DFT results

| formula | symmetry | theory | result |
|---|---|---|---|
| Ba7B4Se13 | C2/c | r2SCAN+rVV10 | electron effective mass mn* (density of states) 3.2 m_0; NC (300 K) 1.5e+20 per cm³; spacing of the two lowest CBs 0.02 eV; valence-band hole effective mass 6.8 m_0; DOS effective mass m*_DOS (holes) 6.0 m_0; Nv at 300 K 3.7e+20 per cm³ |
| Ni8Ge | I4/mmm | r2SCAN | heat of formation -0.07 eV/atom |
| Ti2TaMn2 | Cmcm | r2SCAN | average atomic basin volume of titanium from Bader analysis 10.9 Å3; average atomic basin volume of tantalum from Bader analysis 17.2 Å3; average atomic basin volume of manganese from Bader analysis 16.1 Å3 |
| CoNi2CuN | P4/mmm | r2SCAN | partial DOS of Co 3d states at EF per eV and Co atom 0.71; partial DOS of Ni 3d states at EF per eV and Ni atom 0.74; partial DOS of Cu 3d states at EF per eV and Cu atom 0.16; partial DOS of N 2p states at EF per eV and N atom 0.19 |